H interstitial near the amorphous ZrO2/amorphous Al2O3 interface, 0.3 Å from interface 2 in a-Al2O3, bonded to 1 O for q = +1 and to 2 Zr for q = -1 | DFT-r2SCAN (remark: one site in one model; a metastable level in HSE06; the H stays a proton, with its electrons on the stack's own atoms; the same calculation in HSE06 missed its lab check) | transition level above valence band of amorphous ZrO2 (0/-1) 1.13 eV